Mn2Tl3NaCl9 in No. 164 was studied in r²SCAN+U+rVV10, where its Mn atomic magnetic moment μ(Mn) equals 4.15 Bohr magnetons.
Ag3UCl2F6 in C2/m was studied in r²SCAN+U, where its U atomic magnetic moment μ(U) equals 0.88 Bohr magnetons.
VAuTlCl6 in No. 1 was studied in r²SCAN+U+rVV10, where its V atomic magnetic moment μ(V) equals 1.02 Bohr magnetons.
NpTlNaCl6 in No. 163 was studied in r²SCAN+U, where its Np atomic magnetic moment μ(Np) equals 2.88 Bohr magnetons.
Within r2SCAN meta-GGA, FeCoP in Pnma is found to have a Fe atomic magnetic moment μ(Fe) of 2.15 Bohr magnetons, a Co atomic magnetic moment μ(Co) of 0.15 Bohr magnetons and a P atomic magnetic moment μ(P) of -0.04 Bohr magnetons.
TiFe2Co5 in I4/mmm was studied in r2SCAN meta-GGA, where its Ti atomic magnetic moment μ(Ti) equals -0.59 Bohr magnetons and its Fe atomic magnetic moment μ(Fe) equals 3.05 Bohr magnetons.
Mo2YbNaO8 in No. 82 was studied in r2SCAN meta-GGA, where its Yb atomic magnetic moment μ(Yb) equals 0.94 Bohr magnetons.
V2CuTe4 in No. 6 was studied in r2SCAN meta-GGA, where its Cu atomic magnetic moment μ(Cu) equals -0.06 Bohr magnetons.
HfTiZn3 in Cmcm was studied in r2SCAN meta-GGA, where its Ti atomic magnetic moment μ(Ti) equals 0.46 Bohr magnetons.
Within r2SCAN meta-GGA, YSc5 in P-62m is found to have an Y atomic magnetic moment μ(Y) of 0.30 Bohr magnetons.
Within r2SCAN meta-GGA, CoMnRbAs2 in No. 119 is found to have a Mn atomic magnetic moment μ(Mn) of 3.32 Bohr magnetons, a Co atomic magnetic moment μ(Co) of -1.87 Bohr magnetons and an As atomic magnetic moment μ(As) of -0.14 Bohr magnetons.
Zn2YCeAs2O2 in No. 99 was studied in r2SCAN meta-GGA, where its Ce atomic magnetic moment μ(Ce) equals 0.89 Bohr magnetons.
PuCa2TlBr8 in No. 10 was studied in r²SCAN+U, where its Pu atomic magnetic moment μ(Pu) equals 4.81 Bohr magnetons.
Within r²SCAN+U, Cu6AmO8Cl in Fm-3m is found to have an Am atomic magnetic moment μ(Am) of 4.58 Bohr magnetons.
Within r²SCAN+U, IrPdCoO6 in No. 163 is found to have a Co atomic magnetic moment μ(Co) of 2.52 Bohr magnetons, a Pd atomic magnetic moment μ(Pd) of -0.03 Bohr magnetons, an Ir atomic magnetic moment μ(Ir) of -0.98 Bohr magnetons and an O atomic magnetic moment μ(O) of -0.19 Bohr magnetons.
Within r2SCAN meta-GGA, Rh2Y6O in No. 14 is found to have a Rh atomic magnetic moment μ(Rh) of 0.04 Bohr magnetons.